Simulation summary

According to rev-vdW-DF2, PbBr2 [Cmce] (+0.5% isotropic strain within the (001) plane) has a largest Br–ligand distance in the first coordination shell of 3.062 angstrom.